AsLi₃Se₄ (#121), interstitial Ag by r²SCAN+rVV10 (remark: with one Li atom pushed out of its site) → effective volume of one added silver atom 21.6 Å³